Simulation summary

Crystal; Space group; System; Theory; Remark; Result
ScNi2P2; #164; niobium atom occupying a scandium lattice site (NbSc), 1 out of 6; DFT-r2SCAN; -; "lattice parameter a 3.686 angstrom; unit-cell edge length c 6.013 angstrom; doped-site bond distance d_avg, averaged over the 6 nearest neighbours 2.613 angstrom; change in average atomic volume -1.232 %"
BaTa2As2O11; #166; germanium atom occupying an arsenic lattice site (GeAs), Ge doping level: 25%; DFT-r2SCAN; doubtful: the cell's symmetry or starting geometry may have kept it from a lower structure; doped-site bond distance d_avg, averaged over the 4 nearest neighbours 1.733 angstrom
HfSiC2; #115; phosphorus atom occupying a silicon lattice site (PSi), 1 out of 8; r2SCAN+SOC; doubtful: it includes the strain energy of another functional's geometry; substitution energy 1.25 eV
tantalum dihydride (111) surface; #225; 10.4 Å thick layer; DFT-PBEsol; -; work function Φ 4.23 eV